DFT results

At the DFT-HSE06 level, the neutral point defect Va_{P} in B₄PAs₂Sb in Pmm2 (cell size N_atoms = 32) (remark: doubtful) shows a M_tot per cell of 0.000 μ_B and a highest spin magnetic moment among all atomic sites of 0.000 μ_B.

At the DFT-PBEsol level, LaFeIn₅ in P4/mmm (remark: not the ground state) shows a near-Fermi-level density of states (DOS, window half-width ≈ 0.4 eV) of 0.702 states/eV per atom, a spin polarisation in the vicinity of the Fermi level of -39.75 % and a highest spin magnetic moment among all atomic sites of 1.454 μ_B.